Fe7Co4Ni3 (space group P4/mmm, tetragonal), substitutional Zn impurity at the Fe site (Zn(Fe)) (site 3 of 4), x_Zn = 7.14%; PBEsol; density of states within about 0.4 eV of the Fermi level 0.984 states/eV per atom; spin polarisation near the Fermi level -65.91 %; net spin moment of the cell 52.52 μB; largest spin moment on one atom 2.748 μB
IrSi2(111) (space group Fm-3m, cubic), 13.1 Å thick layer; PBEsol; surface energy 1.25 J/m²
SnSi5C3Ge3 (space group P1, triclinic), substitutional As impurity at the Ge site (As(Ge)) (site 1 of 3), on 1 of 6 sublattice sites; r2SCAN; density of states within about 0.4 eV of the Fermi level 0.131 states/eV per atom
Ga4TeSeS2 (space group Cm, monoclinic), isolated sheet, thickness of 2 layers; MACE-MPA-0+D3(BJ) (machine-learned potential); cleavage energy 0.33 J/m²
VNbC2 (space group R-3m, rhombohedral); PBEsol; density of states within about 0.2 eV of the Fermi level 0.443 states/eV per atom; mean Fermi velocity 4.781 10⁵ m/s
ordered Si0.5Ge0.5(11-20) (space group P3m1, trigonal), 4.0 Å thick hydrogen-passivated film; r²SCAN+SOC; electron affinity 2.90 eV
Cd3ZnTe4 (space group P-43m); PBEsol+U; volume 32.7 Å³ per atom
Si6CSnGe4 (space group Cm); PBE; formation energy 0.21 eV per atom
ordered Mg0.5Zn0.5Se(11-20) (space group P3m1, trigonal), 10.4 Å thick layer; r2SCAN; calculated band gap 2.86 eV
CoPt3Cu2 (space group P3m1, trigonal); LDA; density of states within about 0.4 eV of the Fermi level 0.823 states/eV per atom; spin polarisation near the Fermi level -33.55 %; largest spin moment on one atom 1.779 μB
ScGaO3 (space group C2/m); PBE; mean electron effective mass 0.43 electron masses
LiLaInGa5 (space group P4/mmm, tetragonal); r2SCAN; volume 20.2 Å³ per atom
Fe5Ni3 (space group C222), Zn substituting for Fe (site 3 of 4), under +2% of biaxial strain in the (001) plane ({110} on the underlying cubic axes), 20% Zn; PBEsol; density of states within about 0.4 eV of the Fermi level 0.959 states/eV per atom; spin polarisation near the Fermi level -48.02 %; net spin moment of the cell 11.54 μB; largest spin moment on one atom 2.558 μB
In2GaSbAs2 (space group P3m1), neutral As-on-Ga antisite, 24-atom cell, from the pure elements; PBEsol+D3(BJ) (remark: doubtful: it includes the strain energy of another functional's geometry); formation energy 1.23 eV
LaTh3Zn2 (space group Fmm2, orthorhombic); r²SCAN+SOC; density of states within about 0.2 eV of the Fermi level 1.047 states/eV per atom
Cd3HgSe2Te2 (space group P3m1, trigonal), neutral vacant Te site (Va(Te)) (next to 1 Cd and 3 Hg), 32-atom host supercell, chemical potentials taken from the elemental phases; PET-OMat-S+D3(BJ) (machine-learned potential); formation energy 1.64 eV